DFT results

| crystal | case | method | remark | fluorine binding energy relative to the interstitial 7.3 Å inside InP, with the Fermi level at the valence band maximum of InP (positive if bound) [eV] |
|---|---|---|---|---|
| •In≡P2O dangling bond with an added F, near the HfO₂/InP(001) interface with In termination | bottom cation-terminated (001) InP/HfO₂ interface #2, site 1.0 Å into InP | r²SCAN | one site in one model; the site was built around H, so may be tight; a lower structure may be missing; the passivant doesn't stay bonded at the defect; the defect moves or rebonds away from this site; its depth differs with its charge; not checked against measurements | 1.30 |